First-principles data

CH$_3$CHOH adsorbed on the Ir(111) surface precovered with 7.8 × 10^14 Cl atoms/cm², supercell area of 1.03 nm² by rev-vdW-DF2 (remark: the search may have missed a lower arrangement of the layer) → nearest surface Ir distance from adsorbate C 2.13 Å, nearest surface Ir distance from adsorbate O 2.14 Å, longest intra-adsorbate C-H bond length 1.11 Å, C–C bond length in the adsorbate 1.51 Å, C–O bond length in the adsorbate 1.48 Å, O–H bond length in the adsorbate 1.01 Å